DFT results

formula & symmetry & system & functional & remark & result \\
\hline
m-HfO2(-111) fluorinated to 18.3 F per nm² & - & top Hf atom (originally bonded to 6 F; already out on the surface, 6.3 Å from its lattice site) carrying 2 CH3CN, on a reconstructed surface, cell area 1.31 nm² & r²SCAN+rVV10 & the surface has many rebuilt forms, and lower ones may exist; the surface is metastable, as it has a lower form & Bader net atomic charge (NAC) of Hf 2.87 e; Σq_Bader over the ligands 0.20 e; outward shift of the Hf atom -0.05 angstrom; shortest Hf-surface bond distance, d_min 2.14 angstrom; number of remaining Hf–surface bonds 3 \\
BiSbTe3 & P2/m & Hf_Sb defect, ordered alloy & r²SCAN+rVV10 & - & QTAIM charge of the Hf atom with the defect in the +1 charge state 1.84 e \\